PBEsol ΔSCF on r2SCAN+rVV10 geometries run on unfunctionalized (0001) face of hexagonal La2O3, surface O atom (bonded to O and 4 La; 2.3 Å below the adsorbate-free surface's top heavy atom) beside reacted XeF2 (split into Xe (on La) and 2 × F (on La)), coverage 0.83 per nm² (remark: its lab check passed, but had no case like this; the substrate's O line converged slowly; other products may be lower; a little less sure, as it converged slowly) finished: binding energy offset of the oxygen 1s photoemission peak from the substrate's own peak = 2.88 eV